Calculated properties

Task: estimate the G0W0@ωB97X-D3(BJ)//ωB97X-D3(BJ) result for gaseous LaO (name: lanthanum monoxide) (remark: not checked against measurements).
Answer: binding energy of occupied level 1 (counted from the highest, with levels of like energy grouped) 5.5 eV, binding energy of occupied level 2 (counted from the highest, with levels of like energy grouped) 9.4 eV, binding energy of occupied level 3 (counted from the highest, with levels of like energy grouped) 10.0 eV, binding energy of occupied level 4 (counted from the highest, with levels of like energy grouped) 21.7 eV, binding energy of occupied level 5 (counted from the highest, with levels of like energy grouped) 25.9 eV and binding energy of occupied level 6 (counted from the highest, with levels of like energy grouped) 28.6 eV

Q: What does r²SCAN give for Va(Ge) in hexagonal germanium dioxide (total magnetic moment 1 μB for q = -3 and 0 μB for q = -4) (remark: one charge is never the lowest (negative U); an unsure charge correction; such values missed their lab check)?
A: The relaxation energy (charge -4, from the geometry of charge -3) is 1.39 eV.

Task: estimate the rev-vdW-DF2 result for the reaction MoO2(acac)2* → MoO(acac)2* + O* on Mo(110) precovered with 1.1 acac per nm² (1.75 nm² cell, acac: acetylacetonate) (remark: the saddle has no imaginary mode on a rigid slab; the search may have missed a lower arrangement of the layer).
Answer: Mo-O distance in the transition state (breaking bond) 2.19 Å, net Bader charge on the adsorbate in the transition state -3.27 e and zero-point correction to the forward barrier -0.03 eV

Task: estimate the RPBE//r2SCAN+rVV10 result for the etch step CH2F2(g) → CH2F (on 1 O and 1 Y) + F (on 3 Y) (CH2F2 breaking its C-F bond) on pristine (111) facet of bixbyite-phase Y2O3 (A_cell = 1.94 nm²) (remark: not checked against measurements).
Answer: adsorption energy before reaction (negative if bound) -0.21 eV and reaction energy (from the separated reactants to the product) -2.46 eV

Task: estimate the r²SCAN result for an O atom (bonded to 4 In at 2.09 to 2.22 Å) in glassy In2O3 (defect-free, melt-quenched sample 5) (remark: such values missed their lab check; a learned potential made the glass).
Answer: quadrupole coupling C_Q of ¹⁷O -0.90 MHz and field-gradient asymmetry η 0.80

Task: estimate the r2SCAN ΔSCF on r2SCAN+rVV10 geometries result for a Cl atom (bonded to Ta) of intact adsorbed TaCl5 on hydroxylated monoclinic ZrO2 (-111) facet with 4.5 μ-OH groups per nm² (adsorption density 0.75 nm⁻²) (remark: not checked against measurements; a bond of the surface opens).
Answer: core-level Cl 2p3/2 binding-energy shift (relative to Cl bonded to Ta in gaseous TaCl5, a mean over 5 such atoms) -3.07 eV, initial-state part of the Cl 2p3/2 shift (relative to Cl bonded to Ta in gaseous TaCl5, a mean over 5 such atoms) -2.05 eV and final-state (screening) part of the Cl 2p3/2 shift (relative to Cl bonded to Ta in gaseous TaCl5, a mean over 5 such atoms) -1.02 eV

Task: estimate the RPBE//r2SCAN+rVV10 result for the etch step (*O)2SiCl2 + HF(g) → (*O)SiCl2F + *OH (HF breaking the Si-O back bond; once the site has reacted with 1 HCl) on α-cristobalite SiO2(101) slab terminated with Cl at an areal density of 4.9 nm⁻² (A_cell = 1.63 nm²) (remark: not checked against measurements).
Answer: adsorption energy before reaction (negative if bound) 0.17 eV, reaction energy (from the separated reactants to the product) 0.65 eV and reaction energy (from the separated reactants to the product, at the best site found) -0.43 eV

Task: estimate the r²SCAN result for an O atom (bonded to 2 In and 1 Zn; to 3 In and 1 Zn without the defect; 1.62 Å from the defect) at interstitial H (charge -1; as a hydroxyl; nearest metals Zn at 2.6 Å, Zn at 2.6 Å, In at 2.6 Å, In at 2.8 Å and In at 2.8 Å) in amorphous 2:1:3 indium-gallium-zinc oxide (remark: not checked against measurements; a learned potential made the glass; it may ionize in a larger cell; metals trap two of the electrons, and in HSE06 such forms are almost never as stable as charge +1; includes a lasting rearrangement of the glass; without the cell's charged background, about 0.2 eV higher per unit of positive charge; with the core hole its sign may differ).
Answer: initial-state O 1s binding-energy shift (relative to its element's mean in the defect-free film) -0.17 eV and initial-state O 1s binding-energy shift (relative to the same atom without the defect) 0.14 eV

Task: estimate the HISS result for an O vacancy near the interface of Al2O3 on cation-terminated In0.5Ga0.5As(001) (5.8 Å into the amorphous Al2O3 from interface 1, the upper cation-terminated (001) face of In0.5Ga0.5As against Al2O3, total charge 0, reaction: the O vacancy + H2 → 2 H on its cations) (remark: one path at one site in one model; not checked against measurements).
Answer: forward barrier 0.16 eV, reverse barrier 2.21 eV and reaction energy (final less initial state) -2.06 eV

Task: estimate the r2SCAN with HSE06 band edges result for Ru(Zr) in zircon (ZrSiO4) (remark: the carriers may be the host's own; a charge may not be stable).
Answer: lowest stable charge -4 e

Task: estimate the PBE0-D3(BJ)//ωB97X-D3(BJ) result for CoCl2 + SiH2Cl2 → CoH(SiHCl2)Cl2 (gas phase, oxidative addition) (remark: the same calculation in ωB97M-V missed its lab check on transition metals' reaction enthalpies; a species has a lower, rearranged form).
Answer: reaction enthalpy at 298 K 206.5 kJ/mol

Q: What does r2SCAN molecular dynamics give for one impact of a neutral 50 eV Ar atom on fluorinated monoclinic HfO2(-111) with 18.3 × 10¹⁴ F atoms/cm² (polar angle 0°, incoming line 1.88 Å from F (1.8 Å above top) and 1.18 Å from F (1.2 Å above top), 0 K substrate, depths below the host's highest atom, negative above it) (remark: one trajectory, not a mean)?
A: The gain in potential energy (at 30.8 fs) is 18.67 eV, the gain in potential energy (at 151.4 fs) is 28.51 eV, the gain in potential energy (at 271.1 fs) is 22.12 eV, the gain in potential energy (at 325.1 fs) is 20.15 eV, the gain in potential energy (at 397.1 fs) is 18.79 eV and the gain in potential energy (at 439.1 fs) is 17.27 eV.

Task: estimate the optB88-vdW//rev-vdW-DF2 result for NH3 adsorbed on Ru(10-15) precovered with 2.2 tmm per nm² (1.35 nm² cell, tmm: trimethylenemethane) (remark: the same calculation in rev-vdW-DF2 missed its lab check on clean surfaces; the layer rearranges into a lower form than its reference; the layer has a lower arrangement that the search missed; the search may have missed a lower arrangement of the layer).
Answer: adsorption energy (negative if bound) -1.07 eV and change in adsorption energy from the clean surface (positive if weaker) 0.26 eV

Task: estimate the TASK result for O interstitial near the amorphous HfO2/amorphous In2O3 interface (in In2O3 (amorphous), d = 1.0 Å from interface 1, bonded neighbours 1 Hf + 2 In and 2 Hf + 2 In in charge states +2 and -2, respectively) (remark: one site in one model; the glass itself may hold the carrier; the defect moves or rebonds away from this site; not converged with the cell's size; its depth differs with its charge; the same calculation in HSE06 missed its lab check).
Answer: transition level above valence band of amorphous In2O3 (0/-2) 0.79 eV

Task: estimate the rev-vdW-DF2//r2SCAN+rVV10 result for ZnEt2 adsorbed on GaAs(100)-(2×2), ending in As-S pairs (undissociated, 0.78 molecules/nm²) (remark: not checked against measurements; at best metastable, as a reacted form is lower in r2SCAN+rVV10).
Answer: adsorption energy (negative if bound) -0.70 eV

Task: estimate the HSE06 (partly with r2SCAN force constants) + T-matrix and Boltzmann transport result for Ag(Si) in 4H-silicon carbide (polytype 4H, Si h-site, defect charge -1, spin 2S = 2, no carrier-phonon scattering, N_def = 1×10²⁰ cm⁻³, orientational average) (remark: the same calculation in r2SCAN missed its lab check on dopants that give free carriers; the defect's scattering is probably a little low; leaves out scattering by the defect's spin or reorientation; may not be converged in the phonon mesh; rough, as its electronic state depends on the k-points; the force constants are rough).
Answer: lattice thermal conductivity at 300 K (free paths limited by boundaries to 20 nm) 22.0 W/(m K), lattice thermal conductivity at 300 K (free paths limited by boundaries to 100 nm) 39.9 W/(m K) and lattice thermal conductivity at 300 K (free paths limited by boundaries to 1000 nm) 57.9 W/(m K)

Q: What does r²SCAN give for an O atom (bonded to 2 Ga and 1 Zn; 3.34 Å from the defect) at an O vacancy (charge 0; the missing O was bonded to 2 Ga and 1 Zn; nearest metals Zn at 1.5 Å, Ga at 1.6 Å, Ga at 1.8 Å, Ga at 3.1 Å and Ga at 3.3 Å) in a-GaZnO (Ga:Zn = 2:1) (remark: not checked against measurements; a learned potential made the glass; with the core hole its sign may differ)?
A: The initial-state O 1s binding-energy shift (relative to its element's mean in the defect-free film) is -0.05 eV and the initial-state O 1s binding-energy shift (relative to the same atom without the defect) is -0.04 eV.

Task: estimate the B3LYP-D4/C-PCM result for the first transition state in the aqueous cleavage of the Si-O bond of Si(OH)2-O in the ring Si(OH)2O(SiH2O)2 (a cluster model of strained SiO2) by OH⁻ with N(CH3)4⁺ (3 further explicit waters, etchant at 1 mol/L, its parts already together, associative path; at this point: Si-O forms and 2 H transfers).
Answer: Si-O distance (bond to the leaving group) 1.676 Å, magnitude of the imaginary frequency 230 cm-1, Si-O distance (forming bond) 2.118 Å and angle between the forming bond and the bond to the leaving group 84 degrees

Q: What does r2SCAN+rVV10 give for the band of the symmetric Mo-O stretch of O bonded to Mo (one mode per cell) at the reacting site before the step O-H* + O-MoO2Cl* → (O)2MoO2* + HCl (earlier: MoO2Cl2 binds at O-H and loses Cl as HCl) on amorphous InGaZnO4 with 6.9 OH per nm² (1.2 nm² cell) (remark: such values missed their lab check in r2SCAN+rVV10; one small patch, and a learned potential made the glass)?
A: The harmonic wavenumber is 986 cm-1 and the harmonic wavenumber with D in place of H is 986 cm-1.

Q: What does rev-vdW-DF2 give for the band of the symmetric N-C stretch of CH3 bonded to N (one mode per cell) at the reacting site after the step SiMe3(NMe2) → SiMe3* + NMe2* on clean Rh(111) (1.0 nm² per periodic cell) (remark: the product may have lower forms)?
A: The mean length of the stretching bonds is 1.472 Å.

Q: What does RPBE//rev-vdW-DF2 give for Co(0001) with adsorbed CH3C(CH2)(CH3)NH2 (remark: the same calculation in rev-vdW-DF2 missed its lab check)?
A: The formation energy (against CH4(g), NH3(g) and H2(g)) is 4.15 eV.

Task: estimate the r²SCAN result for H(i) in 2H-tungsten disulfide (P63/mmc) (μ_tot(q = +1) = 0 μB, μ_tot(q = 0) = 1 μB, q = +1 in a metastable atomic configuration) (remark: one vibration describes it poorly; from an extrapolated curve; such values missed their lab check).
Answer: Huang Rhys factor (charge 0, from the geometry of charge +1) 8.8

Task: estimate the r2SCAN+rVV10 result for the reaction S(g) → S(surface) on initially clean Si(100)-p(2×2) with buckled dimers after adsorption of 13.5 S atoms per nm² (1.18 nm² slab cell) (remark: this method missed its lab check on metals; a rebuilt layer, which a real surface needn't reach).
Answer: mean reaction energy (from zero up to this coverage) -4.61 eV

Task: estimate the ωB97M-V/SMD//B3LYP-D4 result for aqueous-phase silicon–nitrogen bond hydrolysis assisted by H3PO4 in silicon nitride modeled as the Si(NH2)3-NH2 cluster (3 extra explicit H2O, [etchant] = 1 M, associative pathway) (remark: this method missed its lab check).
Answer: Gibbs energy of the first transition state relative to the separated reactants (Si-O forms, 25 °C) 3.0 kJ/mol, Gibbs energy of the first intermediate relative to the separated reactants (adduct, 25 °C) -11.7 kJ/mol, Gibbs energy of the second intermediate relative to the separated reactants (adduct, 25 °C) -72.6 kJ/mol and Gibbs energy of the third transition state relative to the separated reactants (H transfer, 25 °C) -61.0 kJ/mol

Q: What does r2SCAN+rVV10 give for a bilayer of GaSe-type Ga2SeTe (Te-Ga-Ga-Se from the bottom) on ZrSe2 in AbC BaaB stacking (stacking listed bottom to top, anions in uppercase, layers strained to a common in-plane lattice constant) (remark: not checked against measurements; rough, as the gap is nearly or fully closed)?
A: The valence band maximum relative to the vacuum above (at Γ) is -5.458 eV, the share of the valence band maximum on layer 1 from the bottom is 0.00 %, the share of the valence band maximum on layer 2 from the bottom is 100 %, the conduction band minimum relative to the vacuum above (at M) is -5.414 eV, the share of the conduction band minimum on layer 1 from the bottom is 99 % and the share of the conduction band minimum on layer 2 from the bottom is 1 %.

Task: estimate the PBEsol on HSE06 geometries result for Rh(i) in β-silicon nitride (charge +2, spin 1/2, about Ci symmetry, nucleus: Si with 4 N at 1.70 to 1.78 Å, 2.84 Å from the atom with the most spin, mean of 2 alike) (remark: the isotropic part lacks core polarization).
Answer: isotropic ²⁹Si hyperfine coupling a 3.31 MHz and axial ²⁹Si hyperfine coupling b (A∥ = a + 2b) -0.54 MHz

Q: What does r²SCAN give for an O vacancy with added S near the interface of amorphous La2O3 on amorphous SiO2 (1.8 Å into the amorphous La2O3 from interface 1) (remark: one site in one model; shallow levels aren't counted; the passivant doesn't stay bonded at the defect; the defect moves or rebonds away from this site; includes a wider rearrangement of the stack; a more oxidized form may be more stable; its depth differs with its charge)?
A: The stable charge with the Fermi level at the VBM of amorphous La2O3 is 6 e and the stable charge with the Fermi level at the CBM of amorphous La2O3 is 0.00 e.

Q: What does HSE06 give for Li(Al) in α-alumina (R-3c) (total magnetic moment 1 μB for q = +1 and 0 μB for q = 0) (remark: such energies were too low in their lab check)?
A: The vertical emission energy if radiative (electron capture at charge +1) is 5.72 eV and the vertical photoionization energy (hole release from charge +1) is 2.39 eV.

Q: What does TASK give for an S vacancy with added N near the interface of amorphous HfO2 on monolayer MoS2 (1.5 Å into the monolayer MoS2 from interface 1) (remark: one site in one model; the same calculation in HSE06 missed its lab check)?
A: The transition level above valence band of monolayer MoS2 (+1/0) is 0.30 eV and the transition level above valence band of monolayer MoS2 (0/-1) is 0.78 eV.

Task: estimate the B3LYP-D4/C-PCM with no outer waters result for aqueous [Ge(C6H4O2)2(OH)(H2O)]⁻ (octahedral, singlet, ligand bound by 4 phenolic O; ligand, in any protonation state: catecholate).
Answer: shortest bond length from Ge to the ligand's phenolic O 1.890 Å, longest bond length from Ge to the ligand's phenolic O 1.910 Å, bond length from Ge to hydroxide 1.836 Å and bond length from Ge to water 2.175 Å

Task: estimate the r²SCAN result for a suspended (0001)-oriented film, 3.02 nm in thickness, of MoP (molybdenum phosphide) (P-6m2) (conduction along [11-20] at 300 K, decomposed by atomic-sphere projection, ordered array of 5.5 nitrogen adatoms per nm² on the upper face of 19 atomic layers ending in molybdenum on both sides).
Answer: share of the ballistic conductance (on the adsorbed N) 0.5 %, share of the ballistic conductance (layer 1 from the top, Mo) 9.8 %, share of the ballistic conductance (layer 2 from the top, P) 0.5 %, share of the ballistic conductance (layer 3 from the top, Mo) 9.2 %, share of the ballistic conductance (layer 4 from the top, P) 0.4 % and share of the ballistic conductance (layer 5 from the top, Mo) 9.2 %

Task: estimate the ωB97M-V//r2SCAN+rVV10 result for the ligand transfer F* + HBr → Br* + HF, which hands Br to a top Ca atom (originally bonded to 7 F) on CaF2(111) (1.52 nm² cell) (remark: not checked against measurements).
Answer: reaction energy (from the separated reactants to the separated products) -0.28 eV, reaction energy (from the separated reactants to the adsorbed products, before desorption) -0.61 eV and desorption energy of the gaseous product 0.33 eV